Relaxed structures from a DFT study of Cu on Al's site at the P core of the 30° Shockley partial in AlP (F-43m)

They can include metastable forms and reference structures, such as a clean host or a free molecule. Learned potentials proposed many of the starting structures, and made any amorphous part.

The defect in the dipole's cell (Al287CuP288, net moment 2 μB), relaxed in r2SCAN:
576
Lattice="20.7067 -18.9869 0.9243 19.6401 18.9869 -0.847 0 0 15.4947" pbc="T T T"
P 12.066 9.073 -0.369
Al 14.317 9.853 -0.252
Al 27.745 9.888 -0.301
P 16.598 5.919 -0.205
P 23.322 5.917 -0.171
Al 18.837 6.701 -0.171
Al 25.548 6.711 -0.224
P 18.816 9.073 -0.185
P 25.523 9.078 -0.227
Al 21.053 9.86 -0.178
P 14.347 12.234 -0.23
Al 16.597 13.02 -0.155
Al 23.291 13.024 -0.171
Al 23.384 3.548 -0.115
P 21.058 12.231 -0.144
P 16.662 15.396 -0.07
P 23.316 15.393 -0.097
Al 14.679 0.382 0.021
Al 21.279 0.386 0.028
Al 18.915 16.202 -0.046
Al 25.951 -2.766 0.218
P 12.526 -0.366 0.206
Al 12.56 -2.724 0.307
P 28.296 -6.709 0.368
P 30.559 -3.476 0.363
Al 10.365 -6.035 0.465
Al 30.541 -5.881 0.456
P 10.412 -3.712 0.484
P 8.11 -6.746 0.578
Al 5.895 -2.783 0.691
Al 32.834 -2.757 0.777
P 5.927 -0.406 0.816
Al 3.775 0.427 0.92
P 39.809 -0.408 1.022
P 33.043 -0.385 1.149
Al 37.596 0.397 1.078
P 4.081 2.784 1.155
Al 6.363 3.545 1.221
P 6.417 5.921 1.319
Al 33.344 3.637 1.406
P 10.983 2.635 1.54
P 33.356 5.991 1.453
Al 8.684 6.671 1.492
Al 10.942 9.882 1.547
P 31.106 2.938 1.595
P 13.199 5.872 1.635
Al 28.88 6.772 1.598
P 28.871 9.127 1.619
P 9.318 -0.488 1.678
Al 13.217 3.471 1.689
P 26.671 5.935 1.708
Al 15.444 6.678 1.718
P 15.442 9.06 1.696
Al 17.687 9.851 1.75
Al 24.405 9.867 1.718
P 24.407 12.236 1.749
P 17.793 2.756 1.819
P 24.506 2.758 1.828
Al 20.024 3.544 1.833
Al 26.716 3.567 1.759
P 19.964 5.914 1.773
Al 22.197 6.704 1.765
P 22.174 9.074 1.755
P 17.708 12.228 1.783
Al 19.95 13.023 1.802
P 29.047 -0.409 1.921
Al 24.643 0.391 1.94
P 20.004 15.397 1.884
Al 22.244 16.204 1.865
P 15.721 -0.401 2.021
P 22.426 -0.407 1.969
Al 17.932 0.389 1.98
Al 31.107 0.65 1.974
P 18.094 -16.215 2.121
Al 20.331 -15.415 2.084
P 20.33 -3.559 2.104
Al 15.847 -2.762 2.137
Al 22.562 -2.774 2.107
Cu 11.378 0.407 2.066
P 20.393 -13.043 2.164
Al 22.636 -12.255 2.171
Al 15.947 -12.226 2.222
P 22.657 -9.881 2.2
Al 18.177 -9.08 2.205
Al 24.903 -9.098 2.241
P 18.154 -6.713 2.191
P 24.896 -6.721 2.215
Al 20.387 -5.928 2.171
P 13.634 -3.559 2.247
P 27.104 -3.556 2.194
Al 29.348 -2.757 2.244
P 15.944 -9.863 2.251
Al 13.676 -5.921 2.275
Al 27.141 -5.934 2.282
Al 9.254 -2.804 2.324
P 29.408 -9.92 2.377
Al 11.47 -9.092 2.38
P 11.457 -6.735 2.418
P 31.668 -6.707 2.422
Al 6.995 -5.953 2.523
Al 33.93 -5.953 2.621
P 7.025 -3.589 2.575
Al 7.264 0.383 2.615
P 33.984 -3.573 2.703
Al 36.257 -2.793 2.797
P 2.746 -0.406 2.87
Al 0.539 0.402 2.922
P 36.467 -0.42 2.994
Al 34.272 0.393 3.071
P 7.524 2.712 3.143
P 34.405 2.771 3.31
Al 9.827 3.396 3.432
P 9.818 5.819 3.446
Al 32.242 6.76 3.411
Al 29.997 3.702 3.543
P 29.993 6.04 3.531
Al 12.057 6.662 3.547
P 12.064 9.06 3.503
Al 25.547 6.72 3.648
P 25.525 9.087 3.645
Al 14.312 9.853 3.621
Al 27.75 9.895 3.568
P 14.337 12.237 3.646
P 14.386 2.727 3.673
P 27.834 2.775 3.696
Al 16.629 3.523 3.733
P 16.586 5.899 3.668
P 23.323 5.92 3.701
Al 18.827 6.691 3.703
P 18.814 9.066 3.688
Al 21.053 9.86 3.695
P 21.069 12.234 3.728
Al 16.589 13.019 3.721
Al 23.305 13.032 3.7
Al 27.93 0.401 3.849
P 21.159 2.755 3.779
Al 23.379 3.551 3.757
P 16.644 15.395 3.811
P 23.363 15.408 3.773
Al 18.896 16.199 3.831
P 19.087 -0.405 3.91
P 25.734 -0.412 3.91
Al 14.474 0.356 3.909
Al 21.298 0.388 3.894
P 21.429 -16.211 4.017
Al 23.68 -15.416 4.026
Al 19.201 -2.772 4.034
P 12.243 -0.445 4.021
Al 16.994 -15.412 4.072
P 17.042 -13.039 4.146
P 23.75 -13.043 4.111
Al 19.278 -12.248 4.109
P 19.291 -9.876 4.139
Al 21.53 -9.09 4.134
P 21.513 -6.719 4.116
Al 17.033 -5.928 4.131
Al 23.755 -5.937 4.139
P 16.981 -3.564 4.069
P 23.701 -3.566 4.066
Al 25.938 -2.775 4.101
Al 26.004 -12.263 4.172
P 26.034 -9.883 4.19
Al 14.829 -9.082 4.2
P 14.807 -6.721 4.194
P 28.297 -6.709 4.242
P 30.57 -3.482 4.239
Al 12.509 -2.761 4.189
P 12.602 -9.876 4.286
Al 28.287 -9.102 4.29
Al 10.308 -5.9 4.337
Al 30.544 -5.889 4.331
P 8.097 -6.73 4.448
P 10.264 -3.505 4.354
Al 5.967 -2.785 4.552
Al 32.856 -2.777 4.639
P 6.224 -0.411 4.642
Al 3.966 0.393 4.768
P 39.743 -0.411 4.905
P 33.147 -0.419 5.001
Al 37.535 0.399 4.97
Al 31.086 0.651 4.953
P 4.113 2.764 5.023
Al 6.381 3.535 5.075
P 6.426 5.913 5.183
Al 33.351 3.634 5.272
P 33.356 5.989 5.331
Al 8.691 6.662 5.349
P 31.122 2.921 5.444
Al 10.943 9.881 5.417
P 10.978 2.654 5.485
P 13.198 5.882 5.514
Al 28.873 6.777 5.485
P 28.866 9.13 5.493
Al 13.232 3.496 5.581
Al 26.703 3.571 5.625
P 19.963 5.91 5.645
P 26.665 5.938 5.58
Al 15.447 6.682 5.59
Al 22.195 6.698 5.638
P 15.443 9.061 5.566
P 22.169 9.068 5.629
Al 17.688 9.852 5.621
Al 24.4 9.855 5.593
P 24.393 12.221 5.628
P 17.793 2.753 5.686
P 24.495 2.758 5.699
Al 20.025 3.54 5.705
P 17.711 12.228 5.653
Al 19.952 13.023 5.671
P 20.009 15.398 5.747
Al 22.248 16.208 5.722
P 15.73 -0.41 5.823
P 29.144 -0.375 5.773
Al 17.941 0.386 5.819
Al 24.61 0.39 5.83
P 22.402 -0.411 5.852
P 18.078 -16.215 5.999
Al 20.318 -15.414 5.962
P 20.386 -13.042 6.039
Al 22.629 -12.249 6.046
Al 20.384 -5.931 6.049
P 20.326 -3.562 5.985
Al 15.852 -2.771 5.995
Al 22.556 -2.777 5.985
Al 11.257 0.331 6.034
Al 15.947 -12.227 6.098
P 15.942 -9.863 6.132
P 22.655 -9.876 6.074
Al 18.175 -9.082 6.082
Al 24.903 -9.094 6.117
P 18.151 -6.715 6.071
P 24.899 -6.717 6.089
Al 13.684 -5.953 6.139
P 13.646 -3.597 6.09
P 27.116 -3.545 6.067
Al 29.363 -2.733 6.114
P 29.411 -9.927 6.244
Al 11.468 -9.103 6.223
P 11.457 -6.748 6.221
Al 27.146 -5.927 6.157
P 31.667 -6.709 6.297
Al 6.98 -5.984 6.409
Al 9.206 -2.891 6.414
Al 33.924 -5.943 6.501
P 6.979 -3.627 6.488
P 33.968 -3.56 6.597
Al 36.24 -2.781 6.679
P 2.769 -0.399 6.671
Al 0.553 0.402 6.748
Al 7.125 0.41 6.713
P 36.399 -0.405 6.892
Al 34.185 0.427 7.011
P 7.503 2.749 7.036
P 9.213 -0.585 7.092
P 34.387 2.792 7.196
Al 9.81 3.461 7.346
P 9.811 5.857 7.327
Al 32.233 6.767 7.288
Al 29.991 3.646 7.407
P 29.998 6.002 7.394
Al 12.06 6.68 7.425
P 12.066 9.073 7.378
Al 27.741 9.876 7.447
P 16.596 5.916 7.542
Al 25.544 6.706 7.528
P 25.519 9.073 7.522
Al 14.317 9.857 7.492
P 14.344 12.239 7.515
P 14.424 2.748 7.552
P 27.815 2.785 7.557
Al 16.658 3.545 7.605
Al 23.38 3.545 7.637
P 23.319 5.914 7.577
Al 18.836 6.698 7.576
P 18.815 9.07 7.562
Al 21.052 9.857 7.57
P 21.056 12.229 7.603
Al 16.596 13.024 7.591
Al 23.289 13.019 7.576
P 23.311 15.389 7.65
Al 27.964 0.426 7.675
P 21.156 2.752 7.655
P 16.658 15.399 7.675
Al 18.911 16.204 7.7
P 19.052 -0.403 7.789
P 25.76 -0.402 7.757
Al 14.691 0.39 7.775
Al 21.275 0.384 7.776
P 21.435 -16.213 7.882
Al 23.687 -15.418 7.886
P 16.965 -3.558 7.946
P 23.706 -3.563 7.937
Al 19.19 -2.77 7.91
P 12.53 -0.45 7.886
Al 16.982 -15.412 7.953
P 17.04 -13.039 8.023
P 23.752 -13.045 7.976
Al 26.008 -12.271 8.039
Al 19.275 -12.249 7.985
P 19.292 -9.878 8.014
Al 21.53 -9.091 8.009
P 21.517 -6.719 7.99
Al 17.023 -5.926 8.007
Al 23.756 -5.935 8.012
Al 12.563 -2.819 8.037
Al 25.943 -2.767 7.97
P 26.034 -9.89 8.061
Al 14.818 -9.083 8.08
P 14.794 -6.719 8.08
P 28.295 -6.714 8.114
P 30.561 -3.482 8.114
P 12.581 -9.856 8.163
Al 28.287 -9.107 8.159
Al 10.363 -6.072 8.206
Al 30.54 -5.884 8.204
P 10.399 -3.75 8.217
P 8.103 -6.758 8.324
Al 5.889 -2.793 8.434
Al 32.831 -2.728 8.532
P 5.934 -0.411 8.566
Al 3.777 0.426 8.668
P 39.794 -0.406 8.763
Al 37.574 0.395 8.82
P 32.992 -0.365 8.901
P 4.086 2.782 8.903
Al 6.367 3.546 8.966
P 6.418 5.921 9.066
Al 33.311 3.626 9.162
P 33.35 5.985 9.204
Al 8.684 6.675 9.235
P 11.027 2.71 9.344
P 31.085 2.921 9.319
Al 10.942 9.888 9.293
P 9.255 -0.592 9.368
P 13.213 5.911 9.386
Al 28.882 6.766 9.351
P 15.448 9.074 9.442
P 28.871 9.122 9.367
Al 13.268 3.536 9.456
Al 26.726 3.559 9.519
P 19.965 5.913 9.521
P 26.673 5.929 9.457
Al 15.46 6.698 9.466
Al 22.198 6.701 9.515
P 22.172 9.071 9.503
Al 17.692 9.86 9.497
Al 24.403 9.86 9.468
P 17.71 12.235 9.53
P 24.399 12.228 9.498
Al 19.951 13.027 9.549
P 29.006 -0.422 9.614
P 17.795 2.757 9.566
P 24.511 2.756 9.577
Al 20.028 3.543 9.582
P 20.003 15.4 9.63
Al 22.243 16.205 9.612
P 22.426 -0.409 9.716
Al 11.365 0.381 9.741
Al 17.942 0.391 9.728
Al 24.643 0.388 9.694
Al 20.322 -15.418 9.831
P 15.723 -0.4 9.772
P 18.085 -16.217 9.867
P 20.389 -13.045 9.911
Al 22.632 -12.257 9.918
P 22.655 -9.883 9.947
P 18.153 -6.716 9.94
Al 20.386 -5.93 9.92
P 20.33 -3.561 9.853
P 27.095 -3.563 9.94
Al 15.852 -2.767 9.886
Al 22.561 -2.775 9.856
Al 31.062 0.647 9.913
Al 15.94 -12.23 9.974
P 15.942 -9.866 10.004
Al 18.175 -9.083 9.954
Al 24.9 -9.099 9.988
P 24.892 -6.725 9.962
Al 13.677 -5.936 10.029
Al 27.137 -5.937 10.028
P 13.636 -3.568 9.999
Al 29.333 -2.742 9.98
P 29.409 -9.917 10.121
Al 11.469 -9.097 10.132
Al 9.232 -2.891 10.07
P 11.454 -6.739 10.17
P 31.669 -6.704 10.17
Al 6.986 -5.974 10.272
P 7.002 -3.611 10.324
Al 33.928 -5.944 10.367
Al 7.246 0.394 10.377
P 33.983 -3.567 10.45
Al 36.253 -2.785 10.544
P 2.744 -0.405 10.614
P 36.459 -0.415 10.738
Al 0.533 0.402 10.663
Al 34.244 0.37 10.828
P 7.542 2.718 10.888
P 34.389 2.759 11.058
Al 9.831 3.453 11.223
P 9.817 5.853 11.2
Al 32.239 6.76 11.161
Al 30.029 3.686 11.295
P 29.995 6.033 11.281
Al 12.063 6.683 11.303
P 12.066 9.075 11.252
Al 27.754 9.892 11.319
P 14.405 2.751 11.434
P 27.856 2.76 11.442
P 16.594 5.911 11.417
Al 25.554 6.717 11.398
P 18.818 9.072 11.435
P 25.529 9.085 11.395
Al 14.316 9.861 11.368
Al 21.056 9.863 11.443
P 14.339 12.242 11.391
Al 23.306 13.034 11.45
P 21.167 2.756 11.528
Al 16.651 3.538 11.486
Al 23.388 3.549 11.507
P 23.328 5.919 11.45
Al 18.835 6.698 11.451
P 21.07 12.238 11.476
Al 16.59 13.024 11.468
P 23.363 15.41 11.521
Al 21.311 0.388 11.644
Al 27.963 0.374 11.586
P 16.645 15.399 11.557
Al 18.895 16.201 11.578
P 19.098 -0.404 11.656
P 25.746 -0.409 11.659
Al 14.535 0.388 11.679
P 21.427 -16.212 11.761
Al 16.974 -15.419 11.819
Al 23.678 -15.416 11.77
P 16.983 -3.564 11.817
P 23.701 -3.567 11.813
Al 19.204 -2.771 11.782
Al 25.938 -2.772 11.847
P 12.276 -0.397 11.813
P 17.039 -13.044 11.893
P 23.749 -13.043 11.856
Al 19.274 -12.251 11.856
Al 26.002 -12.259 11.918
P 19.29 -9.878 11.887
P 26.034 -9.88 11.936
Al 21.529 -9.091 11.881
P 21.514 -6.72 11.864
Al 17.034 -5.929 11.879
Al 23.755 -5.937 11.886
Al 12.495 -2.758 11.922
P 12.601 -9.874 12.039
Al 14.827 -9.079 11.952
Al 28.286 -9.094 12.034
P 14.805 -6.715 11.952
P 28.299 -6.703 11.987
P 30.574 -3.465 11.978
Al 10.309 -5.896 12.092
Al 30.545 -5.871 12.074
P 10.257 -3.493 12.114
P 8.099 -6.731 12.198
Al 5.967 -2.785 12.307
Al 32.867 -2.757 12.392
P 6.229 -0.41 12.397
Al 3.965 0.394 12.515
Al 31.126 0.646 12.516
P 39.746 -0.409 12.65
Al 37.537 0.398 12.71
P 33.193 -0.429 12.798
P 4.113 2.765 12.766
Al 6.38 3.539 12.824
P 6.425 5.918 12.926
Al 33.339 3.632 13.019
P 33.361 5.989 13.078
Al 8.684 6.684 13.101
P 10.98 2.684 13.242
P 31.134 2.901 13.208
Al 28.881 6.774 13.233
P 28.871 9.129 13.244
Al 10.942 9.89 13.167
Al 13.239 3.513 13.344
P 13.202 5.896 13.264
P 26.673 5.932 13.329
Al 15.451 6.689 13.34
P 15.445 9.067 13.314
Al 24.404 9.861 13.34
P 17.804 2.759 13.437
Al 26.724 3.561 13.365
P 19.968 5.916 13.394
Al 22.2 6.703 13.385
P 22.173 9.072 13.376
Al 17.691 9.856 13.369
P 17.712 12.231 13.4
P 24.399 12.227 13.376
Al 19.954 13.026 13.419
P 29.193 -0.355 13.524
P 24.51 2.758 13.45
Al 20.034 3.546 13.453
P 20.01 15.4 13.494
Al 22.25 16.21 13.472
P 15.755 -0.406 13.574
P 22.418 -0.408 13.606
Al 17.96 0.392 13.566
Al 24.633 0.389 13.58
P 18.076 -16.215 13.741
Al 20.315 -15.414 13.706
P 20.329 -3.56 13.733
Al 15.849 -2.767 13.74
Al 22.56 -2.775 13.733
P 20.387 -13.042 13.784
Al 15.948 -12.225 13.845
Al 22.63 -12.248 13.792
P 22.657 -9.875 13.82
Al 18.178 -9.08 13.829
P 18.153 -6.713 13.818
P 24.902 -6.715 13.836
Al 20.387 -5.929 13.796
P 13.629 -3.555 13.841
P 27.122 -3.542 13.81
Al 29.364 -2.704 13.847
P 15.945 -9.861 13.88
Al 24.904 -9.092 13.864
Al 13.677 -5.921 13.889
Al 27.148 -5.921 13.901
Al 11.267 0.382 13.871
P 29.408 -9.91 13.991
Al 11.469 -9.092 13.974
P 11.456 -6.733 13.977
P 31.667 -6.7 14.043
Al 6.986 -5.974 14.159
P 6.989 -3.616 14.239
Al 9.208 -2.848 14.191
Al 33.927 -5.947 14.251
P 33.976 -3.569 14.343
Al 36.245 -2.781 14.429
P 2.768 -0.398 14.417
Al 0.554 0.403 14.493
Al 7.137 0.42 14.474
P 36.435 -0.408 14.652
Al 34.231 0.428 14.742
P 7.495 2.762 14.778
P 9.221 -0.548 14.886
P 34.401 2.793 14.94
Al 32.237 6.771 15.028
Al 9.801 3.48 15.109
Al 30.009 3.641 15.139
P 9.804 5.875 15.069
P 30.005 5.999 15.15
Al 12.056 6.679 15.179
P 14.435 2.747 15.293
P 27.831 2.786 15.313
Al 28.006 0.427 15.412
P 21.16 2.755 15.403
Al 16.659 3.549 15.354
P 19.057 -0.4 15.539
P 25.793 -0.399 15.518
P 21.435 -16.211 15.626
Al 23.687 -15.417 15.632
Al 16.992 -15.41 15.698
P 23.753 -13.044 15.722
Al 19.28 -12.247 15.731
P 21.52 -6.716 15.738
P 16.964 -3.555 15.691
P 23.712 -3.56 15.685
Al 19.189 -2.767 15.655
P 17.046 -13.037 15.768
Al 26.009 -12.27 15.786
P 19.296 -9.875 15.761
P 26.035 -9.888 15.809
Al 14.819 -9.073 15.823
Al 21.534 -9.088 15.756
P 14.792 -6.708 15.821
Al 17.023 -5.921 15.752
Al 23.76 -5.932 15.759
P 12.584 -9.852 15.909
Al 28.287 -9.102 15.91
